Task: estimate the r2SCAN result for an O atom (bonded to 3 In and 1 Zn; 2.82 Å from the defect) at an O vacancy holding one H (charge +1; as H on metal; the missing O was bonded to 2 In and 2 Zn; nearest metals Zn at 1.9 Å, In at 2.0 Å, In at 2.2 Å, Zn at 2.4 Å and Zn at 3.0 Å) in amorphous mixed oxide of indium, gallium and zinc in the atomic proportions 5:1:6 (remark: not checked against measurements; a learned potential made the glass; without the cell's charged background, about 0.2 eV higher per unit of positive charge; with the core hole its sign may differ).
Answer: initial-state O 1s core-level binding energy shift relative to the O average in the defect-free film 0.38 eV and change in the atom's initial-state O 1s binding energy on introducing the defect 0.13 eV

Q: What does r2SCAN give for an O atom (of a hydroxyl; neighbours Zn at 1.97 Å (which has 4 O), Zn at 2.05 Å (4 O), In at 2.22 Å (5 O); H at 0.984 Å; 0.98 Å from the defect) at an O vacancy holding two H (charge +2; as one H on metal and a hydroxyl; the missing O was bonded to 3 Ga; nearest metals Ga at 1.6 Å, Ga at 2.1 Å, Ga at 2.7 Å, Ga at 2.9 Å and In at 3.4 Å) in a-InGaZnO$_4$ obtained at a quenching rate of 3 K ps⁻¹ (remark: not checked against measurements; a learned potential made the glass; includes a lasting rearrangement of the glass; without the cell's charged background, about 0.2 eV higher per unit of positive charge; with the core hole its sign may differ)?
A: The initial-state O 1s core-level binding energy shift relative to the O average in the defect-free film is 0.66 eV and the change in the atom's initial-state O 1s binding energy on introducing the defect is 1.58 eV.

Q: What does r2SCAN give for an O atom (bonded to 3 In and 1 Zn; 3.77 Å from the defect) at interstitial H (charge -1; as a hydroxyl; nearest metals Zn at 2.3 Å, In at 2.5 Å, In at 2.6 Å, In at 2.8 Å and In at 2.8 Å) in a-In-Zn-O (cation ratio In:Zn = 1:1) (remark: not checked against measurements; a learned potential made the glass; metals trap two of the electrons, and in HSE06 such forms are almost never as stable as charge +1; includes a lasting rearrangement of the glass; without the cell's charged background, about 0.2 eV higher per unit of positive charge; with the core hole its sign may differ)?
A: The initial-state O 1s core-level binding energy shift relative to the O average in the defect-free film is 0.20 eV and the change in the atom's initial-state O 1s binding energy on introducing the defect is -0.06 eV.

Task: estimate the r2SCAN result for an O atom (bonded to 1 In and 2 Zn; 1.51 Å from the defect) at interstitial H (charge +1; as a hydroxyl; nearest metals Zn at 2.3 Å, Zn at 2.3 Å, Zn at 2.5 Å, Zn at 2.5 Å and In at 2.6 Å) in a-In-Zn-O (cation ratio In:Zn = 1:3) (remark: not checked against measurements; a learned potential made the glass; without the cell's charged background, about 0.2 eV higher per unit of positive charge; with the core hole its sign may differ).
Answer: initial-state O 1s core-level binding energy shift relative to the O average in the defect-free film -0.15 eV and change in the atom's initial-state O 1s binding energy on introducing the defect 0.38 eV